* cubic Ca$_{3}$Co$_{4}$As$_{4}$ (I$\bar{4}$3m): r2SCAN meta-GGA mean Bader basin volume (Ca) 13.7 Å³, mean Bader basin volume (Co) 13.1 Å³, mean Bader basin volume (As) 24.4 Å³
* tetragonal La$_{2}$Pd$_{3}$AuAs$_{4}$ (P$\bar{4}$m2): r2SCAN meta-GGA states at the Fermi level 0.35 per eV per atom
* orthorhombic CaIr$_{6}$In$_{6}$ (Immm): r2SCAN meta-GGA plasma frequency 3.79 eV, rms Fermi velocity 3.68 ×10⁵ m/s, resistivity times mean free path 14.9 ×10⁻¹⁶ Ω m², lowest plasma frequency 2.38 eV, highest plasma frequency 5.60 eV, resistivity times mean free path along best axis 8.33 ×10⁻¹⁶ Ω m²
* rhombohedral Sc$_{8}$CN$_{3}$S$_{4}$ (R$\bar{3}$m): r2SCAN meta-GGA absorption of a small sphere in water (400 to 700 nm) 11 μm²/μm³, absorption of a small sphere in water (700 to 1350 nm) 18 μm²/μm³
* SrCa3Sb3 (P213): r2SCAN+rVV10 elastic constant (C11) 78.8 GPa, elastic constant (C12) 21.8 GPa, elastic constant (C44) 15.2 GPa
* rhombohedral Mn$_{3}$PdS$_{6}$ (R$\bar{3}$): r2SCAN meta-GGA nearest neighbours (Mn–S) 2.38 Å, nearest neighbours (Pd–S) 2.51 Å
* BaAmO3 (Imma): r2SCAN meta-GGA electron density of states mass 1.9 m_e, effective density of conduction states at 300 K 6.5e+19 per cm³, distance to the next conduction band of its spin 0.75 eV, distance to the conduction bottom of the other spin 2.02 eV, hole mass 3.8 m_e, hole density of states mass 7.9 m_e
* tetragonal Y$_{2}$MgPt$_{3}$Ga$_{4}$ (P$\bar{4}$m2): r2SCAN meta-GGA colour CIELAB (L*) 77, colour CIELAB (a*) 5, colour CIELAB (b*) 9, colour CIELAB (C*) 10
* CdRhNpO6 (P-31c): r2SCAN meta-GGA mean electron mass 8.50 m_e
* Ti2PtC (R-3m): r2SCAN meta-GGA mean interband ε2 from 800 to 2500 nm 39
* tetragonal LaRuGe$_{2}$Si (I4mm): r2SCAN meta-GGA absorption of a small sphere in water (400 to 700 nm) 14 μm²/μm³, absorption of a small sphere in water (700 to 1350 nm) 4.3 μm²/μm³
* cubic LaYIn$_{4}$ (F$\bar{4}$3m): r2SCAN meta-GGA electrons per atom (filled shells, In 5s) 1.0, band centre from the Fermi level (filled shells, In 5s) -5.72 eV, electrons per atom (filled shells, In 5p) 2.1, band centre from the Fermi level (filled shells, In 5p) -2.99 eV
* monoclinic La$_{4}$NiPt$_{2}$ (C2/m): r2SCAN meta-GGA nearest neighbours (Ni–Pt) 2.69 Å, nearest neighbours (La–Ni) 2.91 Å, nearest neighbours (La–Pt) 2.92 Å
* La2MoC2 (Pnma): r2SCAN meta-GGA plasma frequency 2.46 eV, rms Fermi velocity 3.04 ×10⁵ m/s, resistivity times mean free path 27.2 ×10⁻¹⁶ Ω m², lowest plasma frequency 2.05 eV, highest plasma frequency 2.68 eV, resistivity times mean free path along best axis 22.5 ×10⁻¹⁶ Ω m²
* monoclinic Na$_{3}$NdTb$_{2}$Se$_{6}$ (C2/m): r2SCAN+rVV10 shifted to the HSE06 gap (remark: 4f levels left out) onset of direct absorption at 1 per μm 3.42 eV, calculated onset above band gap 0.86 eV, onset of direct absorption at 10 per μm 3.50 eV, direct absorption at 589 nm 0.00 per μm, efficiency of an ideal solar cell 0.5 μm thick by direct absorption 1.3 %
* orthorhombic KY(CN$_{2}$)$_{2}$ (Pbcn): r2SCAN meta-GGA electron density of states mass 1.5 m_e, effective density of conduction states at 300 K 4.4e+19 per cm³, distance to the next conduction band 0.04 eV, hole mass 4.3 m_e, hole density of states mass 7.6 m_e, effective density of valence states at 300 K 5.3e+20 per cm³